Crystal & Space group & Case & Functional & Remark & Isotropic part of the ¹¹⁵In hyperfine interaction [MHz] & Axial component of the ¹¹⁵In hyperfine tensor, (A∥ − a$_{iso}$)/2 [MHz] \\
\hline
cubic In$_2$O$_3$ & - & vacancy-N pair ($\mathrm{v_{In}}$–$\mathrm{N_{O}}$), charge +1, spin 1/2, on the In site with 6 O at a mean 2.19 Å, about C1 symmetry, nucleus: In with 5 O at 2.08 to 2.22 Å, 3.43 Å from the atom with the most spin & DD-PBE0 on HSE06 geometries & this charge is never the stable one; the isotropic part lacks core polarization & 13.4 & 1.23 \\
zinc-blende InP & F-43m & P-P pair ($\mathrm{P_{In}}$–$\mathrm{P_{In}}$), charge -1, spin 1/2, about C1 symmetry, nucleus: In with 4 P at 2.54 to 2.66 Å, 4.39 Å from the atom with the most spin & DD-PBE0 on HSE06 geometries & this charge is never the stable one; the isotropic part lacks core polarization & 340 & 7.75 \\
GaInO$_4$Zn & P2/m & vacancy-Zn pair ($\mathrm{v_{O}}$–$\mathrm{Zn_{Ga}}$), Ga and Zn ordered in rows, charge 0, spin 1/2, on the O site with 2 Ga and 2 Zn at a mean 1.99 Å, about Cs symmetry, nucleus: In with 6 O at 2.15 to 2.23 Å, 3.56 Å from the atom with the most spin, mean of 2 alike & PBEsol on HSE06 geometries & this charge is never the stable one; the isotropic part lacks core polarization & 99.7 & 1.13 \\